Simulation summary

At the r²SCAN level, Ag1 Br6 Cs2 Ga1 [P4/mmm] shows a r2SCAN high-frequency relative permittivity of 4.33. At the r²SCAN level, beta-RbCuC2 shows a r2SCAN high-frequency relative permittivity of 3.62. At the r²SCAN level, KReO4 (potassium tetraoxorhenate(VII)) [I4_1/amd] shows a r2SCAN high-frequency relative permittivity of 2.41. According to r²SCAN, BaPb2F6 [P3] has a r2SCAN high-frequency relative permittivity of 3.12. According to r²SCAN, K2ZnI4 (dipotassium tetraiodozincate) [P2_1] has a r2SCAN high-frequency relative permittivity of 3.05. According to r²SCAN, Ag1 Na1 Se2 Sn1 [Pmn2_1] has a r2SCAN high-frequency relative permittivity of 16.65. According to r²SCAN, Lu1 Nb1 O6 Ra2 [Fm-3m] has a r2SCAN high-frequency relative permittivity of 4.58. According to r²SCAN, Ba2 Li1 Np1 O6 [Fm-3m] has a r2SCAN high-frequency relative permittivity of 4.10.